Computed values

* Sr2Au6ZnGe [C2/m, No. 12]: r²SCAN 450 nm reflectance 60 %, 550 nm reflectance 60 %, 633 nm reflectance 66 %, 650 nm reflectance 67 %